DFT results

crystal	symmetry	case	theory	remark	formation energy from the elements [eV atom⁻¹]	experiment
LuScMn2Ru2Si2Ge2	P2	2 + 2 superlattice	DFT (PBEsol)	-	-0.62	-
2H-YCuO2	#194	-	DFT (LDA)	doubtful: it includes the strain energy of another functional's geometry	-2.63	-
RbBrCl2	#166	-	SevenNet-l3i5 (machine-learned potential)	-	-1.11	RbBrCl2 (phase not stated): formation enthalpy = -116.2 kcal/mol, or -1.26 eV/atom (298 K)
CrB-type YGe	-	-	WC	doubtful: it includes the strain energy of another functional's geometry	-0.97	-
TiCl2I2	Cmmm	-	rev-vdW-DF2	-	-1.38	-
Ti2ZnN (titanium zinc nitride)	#63	-	DFT (PBEsol)	-	-1.20	-
Mo2SiP	P21/c	2 + 2 superlattice	DFT (PBEsol)	-	-0.50	-
YGaGe	P2/m	1 + 1 superlattice	vdW-DF-cx	doubtful: it includes the strain energy of another functional's geometry	-0.65	-
Ca2MoSeO8	#82	m/n superlattice, m = 1, n = 1	DFT (r2SCAN)	-	-2.32	-
Ti-Mn compound Ti2Mn	#139	-	DFT (r2SCAN)	-	-0.04	-
Ba3Sr3Sn2O2 (barium strontium tin oxide)	#166	m/n superlattice, m = 1, n = 1	DFT (PBEsol)	-	-1.54	-
Ti-Cd-Au compound Ti2CdAu	#99	m/n superlattice, m = 1, n = 1	hybrid DFT (HSE06)	doubtful: it includes the strain energy of another functional's geometry	-0.22	-